Computed values

At the transition-state theory on r²SCAN+rVV10 level, tricarbonyl(2,3-dimethylbutadiene)ruthenium adsorbed on a full inhibitor layer of (dimethylamino)trimethylsilane (bound by SiMe3(NMe2) → SiC5H14N* + ½ H2; 1.9 per nm²), less one molecule per cell, on bare Ru(0001) (1.57 nm² cell) (remark: not checked against measurements; with estimated vibrations) shows a molecular desorption activation energy from the local Arrhenius slope at 250 °C of 4.17 eV, a log10 of the desorption prefactor of the molecularly adsorbed species in s⁻¹ at 250 °C of 19.8, a log10 of the molecular desorption rate constant in s⁻¹ at 150 °C of -29.9, a log10 of the molecular desorption rate constant in s⁻¹ at 250 °C of -20.4 and a log10 of the molecular desorption rate constant in s⁻¹ at 350 °C of -14.0. According to transition-state theory on r²SCAN+rVV10, (1,3-cyclohexadiene)(p-cymene)ruthenium adsorbed on a full inhibitor layer of acetic acid (bound by AcOH + OH* → C2H3O2* + H2O; 0.7 per nm²) on methylated a-SiO$_2$ (SiOCH model) with 2.8 Si-CH$_3$ and 1.4 OH per nm² (cell footprint 1.45 nm²) (remark: not checked against measurements; one patch of a glass that a learned potential made; the slab may have a lower form; with estimated vibrations) has a molecular desorption activation energy from the local Arrhenius slope at 250 °C of 0.64 eV, a log10 of the desorption prefactor of the molecularly adsorbed species in s⁻¹ at 250 °C of 18.9, a log10 of the molecular desorption rate constant in s⁻¹ at 150 °C of 11.3 and a log10 of the molecular desorption rate constant in s⁻¹ at 250 °C of 12.7. According to transition-state theory on optB88-vdW//r²SCAN+rVV10, WCl5 adsorbed on a full inhibitor layer of acetic acid (bound by AcOH + NH2* → C2H3O2* + NH3; 4.3 per nm²), less one molecule per cell, on amorphous Si$_3$N$_4$ surface with 4.3 NH$_2$ nm⁻² and 4.3 NH nm⁻² (cell footprint 1.16 nm²) (remark: not checked against measurements; one patch of a glass that a learned potential made; the slab has a lower form; with estimated vibrations) has a molecular desorption activation energy from the local Arrhenius slope at 400 °C of 1.33 eV, a log10 of the molecular desorption rate constant in s⁻¹ at 250 °C of 5.3, a log10 of the molecular desorption rate constant in s⁻¹ at 400 °C of 8.2 and a log10 of the molecular desorption rate constant in s⁻¹ at 550 °C of 10.0. At the transition-state theory on r²SCAN+rVV10 level, methanethiol adsorbed on bare W(110) (1.13 nm² cell) shows a molecular desorption activation energy from the local Arrhenius slope at 250 °C of 1.80 eV, a log10 of the desorption prefactor of the molecularly adsorbed species in s⁻¹ at 250 °C of 17.4, a log10 of the molecular desorption rate constant in s⁻¹ at 150 °C of -4.1, a log10 of the molecular desorption rate constant in s⁻¹ at 250 °C of 0.1, a log10 of the molecular desorption rate constant in s⁻¹ at 350 °C of 2.8 and a log10 of the molecular desorption rate constant in s⁻¹ at 450 °C of 4.8. According to transition-state theory on optB88-vdW//r²SCAN+rVV10, trichloro(cyclopentadienyl)hafnium adsorbed on amorphous Al2O3 with 7.2 OH per nm² (1.11 nm² cell) (remark: not checked against measurements; includes a surface proton's move; one patch of a glass that a learned potential made; the slab has a lower form) has a molecular desorption activation energy from the local Arrhenius slope at 250 °C of 1.71 eV, a log10 of the molecular desorption rate constant in s⁻¹ at 150 °C of -1.4, a log10 of the molecular desorption rate constant in s⁻¹ at 250 °C of 2.5, a log10 of the molecular desorption rate constant in s⁻¹ at 350 °C of 5.1 and a log10 of the molecular desorption rate constant in s⁻¹ at 450 °C of 7.0.